Mo$_3$WSe$_8$ (P-6m2) (-1% uniaxial strain parallel to [1-100]) was studied in rev-vdW-DF2, where its V/N equals 20.8 Å^3/atom.
Ga$_2$In$_5$P$_4$As$_3$ (R3m) (+3% biaxial strain parallel to (11-20)) was studied in GFN1-xTB (tight binding), where its V/N equals 26.4 Å^3/atom.